Simulation summary

| compound | system | theory | remark | ground-state IAO charge of Hf [e] |
|---|---|---|---|---|
| amorphous HfO2 on an amorphous Al2O3 substrate | Hf atom (bonded to 5 O at 1.95 to 2.26 Å; 2.1 Å from the defect's centre; 0.4 Å into the amorphous HfO2 from the interface) at an O vacancy (charge 0; 0.3 Å into the amorphous Al2O3 from the interface) in a stack | HSE06 | one small model of the interface | 1.40 |
| HfO2/In-terminated InP(001) | Hf atom (bonded to 7 O at 2.05 to 2.23 Å; 1.8 Å into the amorphous HfO2 from the interface) in a stack | HSE06 | one small model of the interface | 1.55 |
| monoclinic HfO2(001)/amorphous SiO2 stack | Hf atom (bonded to 6 O at 1.90 to 2.64 Å; 2.5 Å from the defect's centre; 0.8 Å into the monoclinic HfO2 from the interface) at an O vacancy (charge +1; spin moment 1 μB; 2.6 Å into the monoclinic HfO2 from the interface) in a stack | HSE06 | one small model of the interface | 1.53 |
| HfO2/SiO2 on Si(001) (model 2) | Hf atom (bonded to 5 O at 1.92 to 2.19 Å; 0.5 Å into the amorphous SiO2 from the SiO2/HfO2 interface nearest the channel's upper face) in a stack | HSE06 | one small model of the interface | 1.65 |
| o-Hf0.5Zr0.5O2(100)/a-SiO2 heterostructure | Hf atom (bonded to 7 O at 2.03 to 2.23 Å; 6.4 Å into the orthorhombic Hf0.5Zr0.5O2 from the interface) in a stack | HSE06 | one small model of the interface; the alloy is an ordered stand-in | 1.54 |
| amorphous HfO2 on amorphous In2O3 | Hf atom (bonded to 8 O at 2.10 to 2.35 Å; 4.4 Å into the amorphous HfO2 from the interface) in a stack | HSE06 | one small model of the interface | 1.55 |
| amorphous HfO2 on an amorphous In3GaZn2O8 substrate | Hf atom (bonded to 6 O at 1.97 to 2.24 Å; 2.5 Å from the defect's centre; 0.6 Å into the amorphous HfO2 from the interface) at an O vacancy (charge +2; 1.6 Å into the amorphous In3GaZn2O8 from the interface) in a stack | HSE06 | one small model of the interface; includes a wider rearrangement of the stack | 1.55 |
| amorphous HfO2 on an amorphous InGaZn4O7 substrate | Hf atom (bonded to 5 O at 1.94 to 2.19 Å; 0.6 Å into the amorphous HfO2 from the interface) in a stack | HSE06 | one small model of the interface | 1.47 |
| HfO2/In-terminated InAs(001) | Hf atom (bonded to 6 O at 1.94 to 2.29 Å; 5.6 Å into the amorphous HfO2 from the interface) in a stack | HSE06 | one small model of the interface | 1.50 |
| HfO2 on (001) silicon | Hf atom (bonded to 7 O at 2.05 to 2.25 Å; 5.9 Å into the amorphous HfO2 from the interface) in a stack | HSE06 | one small model of the interface | 1.52 |
| amorphous HfO2 on an amorphous InGaZnO4 substrate | Hf atom (bonded to 7 O at 2.08 to 2.30 Å; 0.1 Å into the amorphous HfO2 from the interface) in a stack | HSE06 | one small model of the interface | 1.57 |
| monolayer MoS2 capped with amorphous HfO2 | Hf atom (bonded to 6 O at 2.05 to 2.23 Å; 2.4 Å from the defect's centre; 5.5 Å into the amorphous HfO2 from the interface) at an O vacancy (charge +2; 6.1 Å into the amorphous HfO2 from the interface) in a stack | HSE06 on HSE06+D3(BJ) geometries | one small model of the interface; includes a wider rearrangement of the stack | 1.60 |
| HfO2 on (001) germanium | Hf atom (bonded to 7 O at 2.06 to 2.23 Å; 5.6 Å into the amorphous HfO2 from the interface) in a stack | HSE06 | one small model of the interface | 1.59 |
| Hf0.5Zr0.5O2/SiO2 on Si(001) | Hf atom (bonded to 7 O at 2.03 to 2.39 Å; 5.1 Å into the amorphous Hf0.5Zr0.5O2 from the SiO2/Hf0.5Zr0.5O2 interface nearest the channel's lower face) in a stack | HSE06 | one small model of the interface | 1.58 |